| compound | system | theory | remark | binding energy of occupied level 13, counted from the highest, with levels of like energy grouped [eV] | binding energy of occupied level 14, counted from the highest, with levels of like energy grouped [eV] | binding energy of occupied level 15, counted from the highest, with levels of like energy grouped [eV] | binding energy of occupied level 16, counted from the highest, with levels of like energy grouped [eV] | binding energy of occupied level 17, counted from the highest, with levels of like energy grouped [eV] | binding energy of occupied level 18, counted from the highest, with levels of like energy grouped [eV] |
|---|---|---|---|---|---|---|---|---|---|
| gaseous InMe(dmae) | name: (2-dimethylaminoethoxo)(methyl)indium | G0W0@ωB97X-D3(BJ)//ωB97X-D3(BJ) | not checked against measurements | 13.8 | 14.0 | 14.7 | 14.8 | 15.1 | 16.3 |